Calculations on rhombohedral CaY2SnO6 [R3, rhombohedral] with r²SCAN+rVV10 yield a V/N of 13.8 Å^3/atom.
Calculations on orthorhombic Bi2O2Te [Fmmm, orthorhombic] with PET-OMAD-S (machine-learned potential) yield a B0 of 78 GPa.
With DFT (r2SCAN), we obtain for tetragonal MgCd2HgSe4 [I-42m, tetragonal] (+2.4% equibiaxial strain in (001), other strain components zero) a frequency of the lowest Γ-point optical mode (negative values denote imaginary frequencies) of 37.39 cm⁻¹.
With rMS-RPBEl, we obtain for cubic TiIn6 [Fm-3m, cubic] a calculated E_gap of 0.00 eV.
Calculations on cubic La7Zn [Fm-3m, cubic] with DFT (r2SCAN) yield a formation enthalpy of -0.02 eV/atom.
With MACE-MPA-0 (machine-learned potential), we obtain for cubic MoMn2Al [Fm-3m, cubic] (ε_biax = -3% in the (001) plane) (remark: without LO-TO splitting) a highest optical phonon frequency at Γ of 366 cm⁻¹.
Calculations on hexagonal MoN [P63/mmc, hexagonal] with DFT-PBEsol yield a density of states N(E) averaged over approximately EF ± 0.2 eV of 0.380 states/eV per atom.
With vdW-DF-cx, we obtain for hexagonal Lu2CS [P63/mmc, hexagonal] a formation enthalpy of -1.50 eV/atom.
Calculations on cubic Sr3GaO [Pm-3m, cubic] with vdW-DF3-opt2 yield a density of states N(E) averaged over approximately EF ± 0.2 eV of 1.024 states/eV per atom.
Calculations on monoclinic Hg3BiClI2 [Pm, monoclinic] (in the Cd3BiClI2 lattice) with DFT (r2SCAN) (remark: without LO-TO splitting) yield a highest optical phonon frequency at Γ of 198 cm⁻¹.
Calculations on rhombohedral Ba2InRh3O8 [R3m, rhombohedral] with PBE0-1/3 yield a shear modulus (VRH average) of 25.62 GPa, a polycrystalline Young's modulus (Hill) of 72.18 GPa, a C11 of 230.7 GPa, a C12 of 106.4 GPa, a C13 of 75.50 GPa and a C33 of 212.4 GPa.
Calculations on tetragonal YLuZnIn [I-4m2, tetragonal] with PET-OMat-S (machine-learned potential) yield a max. Γ phonon freq. (computed cell) of 176.1 cm⁻¹ and an excess enthalpy over a mechanical mixture of Fm-3m Y2ZnIn and Fm-3m Lu2ZnIn of 2.504 meV atom⁻¹.
Calculations on tetragonal Sc2ZrGa [P4/mmm, tetragonal] with HSEsol yield a frequency of the lowest Γ-point optical mode (negative values denote imaginary frequencies) of 122.5 cm⁻¹.
Calculations on monoclinic VHf2S2Se4 [C2, monoclinic] (in the SnHf2S2Se4 lattice) with DFT (r2SCAN) yield a density of states N(E) averaged over approximately EF ± 0.2 eV of 0.365 states/eV per atom, a spin polarization near EF of 72.91 % and a highest spin magnetic moment among all atomic sites of 1.466 μB.
Calculations on monoclinic K2Ga2GeO6 [C2/m, monoclinic] (at 9 GPa) with hybrid DFT (HSE06) yield a calculated lowest direct bandgap of 5.898 eV.
With GFN1-xTB (tight binding), we obtain for rhombohedral Al5P2As2Sb [R3m, rhombohedral] (at 3 GPa) (remark: without LO-TO splitting) a highest optical phonon frequency at Γ of 486 cm⁻¹.
With MACE-MPA-0 (machine-learned potential), we obtain for Sc2Au4ZnGa [P4/mmm] a shear modulus (VRH average) of 17.90 GPa, a polycrystalline Young's modulus (Hill) of 50.59 GPa, a C11 of 131.3 GPa, a C12 of 70.22 GPa, a C13 of 90.80 GPa and a C33 of 105.8 GPa.
With hybrid DFT (HSE06), we obtain for Ta4MnCo [I422] a calculated E_gap of 0.00 eV.
With DFT (r2SCAN), we obtain for tetragonal AgCu5 [P4/mmm, tetragonal] (+1.5% [110] uniaxial strain, lateral dimensions fixed) a density of states N(E) averaged over approximately EF ± 0.2 eV of 0.292 states/eV per atom, a strain energy of 1.860 meV atom⁻¹ and a uniaxial stress (tension positive) of 2.925 GPa.
Calculations on trigonal LaAl2LuO6 [P3m1, trigonal] with DFT (r2SCAN) yield a volumetric mass density of 6.063 g/cm^3, an average nearest-neighbor distance ⟨dNN⟩ of 1.973 Å, an a-axis lattice constant of 3.354 Å, a unit-cell edge length c of 13.04 Å and an avg. 1NN shell distance (Al site) of 2.209 Å.
With BEEF-vdW, we obtain for orthorhombic SrSnO2 [Pmmn, orthorhombic] (remark: doubtful) a CBM effective mass of 0.79 mₑ.
With PET-OMat-S (machine-learned potential), we obtain for tetragonal MgHgZn2S4 [I-42m, tetragonal] a C44 of 33.44 GPa, a Poisson's ratio (Voigt–Reuss–Hill average) of 0.321, a polycrystalline longitudinal elastic wave velocity vl of 4.552 km s⁻¹, a speed of sound (shear waves, polycrystal) of 2.338 km s⁻¹ and a θD from elastic constants of 276.4 K.
Calculations on CuAu-ordered GaAlAs2 [P-4m2, tetragonal] (at 1 GPa) with PET-OMat-S (machine-learned potential) yield a directionally averaged lattice thermal conductivity κL at 300 K of 35.35 W m⁻¹ K⁻¹, a κL perpendicular to c at 300 K of 36.22 W m⁻¹ K⁻¹, a κL,c(300 K) of 33.61 W m⁻¹ K⁻¹ and an isotopically pure lattice thermal conductivity κ_pure at 300 K, averaged over x, y and z of 35.88 W m⁻¹ K⁻¹. Measurements on Al0.5Ga0.5As (alloy, F-43m) at ambient pressure find a thermal conductivity of 11 W/(m K) (alloy).
With MACE-MPA-0 (machine-learned potential), we obtain for trigonal Mg2Hg2SSe3 [P3m1, trigonal] (in the Cd2Hg2SSe3 lattice) a frequency of the lowest Γ-point optical mode (negative values denote imaginary frequencies) of 25.51 cm⁻¹.
With DFT (r2SCAN), we obtain for tetragonal TiHf2CN2 [I4mm, tetragonal] a formation enthalpy of -1.65 eV/atom.
Calculations on zinc-blende CdTe [F-43m] (+4.5% uniaxial strain along [110], other dimensions held) with DFT (LDA) yield a strain energy of 13.88 meV atom⁻¹ and a uniaxial stress (tension positive) of 2.847 GPa.
Calculations on SnGeSi4 [Imm2] with DFT (r2SCAN) yield a V/N of 22.7 Å^3/atom.
Calculations on tetragonal Mg5S3Te2 [I-4m2, tetragonal] with DFT (r2SCAN) yield a hole effective mass mh* harmonically averaged over directions of 0.726 mₑ.
Calculations on rock-salt TiN [Fm-3m, cubic] with PET-OMAD-S (machine-learned potential) yield a shear modulus (VRH average) of 166.3 GPa, a polycrystalline Young's modulus (Hill) of 417.1 GPa, a C11 of 594.8 GPa, a C12 of 126.8 GPa, a C44 of 131.9 GPa and a max. Γ phonon freq. (computed cell) of 575.6 cm⁻¹. In the lab, TiN (Fm-3m) shows a shear modulus of 173 GPa (Brillouin scattering), a Young's modulus of 440 GPa, a C11 of 625 GPa (cubic), a C12 of 165 GPa (cubic) and a C44 of 163 GPa (cubic).
Calculations on tetragonal SrCaTi2N4 [P4mm, tetragonal] with DFT-PBEsol yield a hole effective mass mh* harmonically averaged over directions of 0.351 mₑ, a shear modulus (VRH average) of 35.32 GPa, a polycrystalline Young's modulus (Hill) of 97.56 GPa, a C11 of 181.2 GPa and a C12 of 176.6 GPa.
With DFT (r2SCAN), we obtain for Hf2ScCu3Al6 [C2/m] a formation enthalpy of -0.39 eV/atom.
Calculations on Sr6HfO8 [Fm-3m] with DFT (r2SCAN) (remark: without LO-TO splitting) yield a highest optical phonon frequency at Γ of 581 cm⁻¹.